Simulation summary

r2SCAN predicts that ScZr3Mn2Al6 in P3m1 has a calculated band gap of 0.00 eV.